Calculated properties

- low-density non-crystalline InGaZnO4 (mass density 4.75 g/cm³), Zn atom (neighbours O at 1.85, 1.88 and 1.89 Å; nearest metal Zn at 2.73 Å; 2.55 Å from the defect) at an O vacancy holding two H (charge +1; as H2; the missing O was bonded to 1 Ga and 2 Zn; nearest metals Ga at 1.8 Å, Zn at 2.6 Å, Zn at 2.8 Å, In at 3.1 Å and Ga at 3.7 Å): r2SCAN (remark: a learned potential made the glass; the structure isn't a minimum in HSE06; this form is never the stable one in HSE06) net s spin on the atom (in its PAW sphere) 0.000 electrons, net p spin on the atom (in its PAW sphere) 0.003 electrons, net d spin on the atom (in its PAW sphere) 0.007 electrons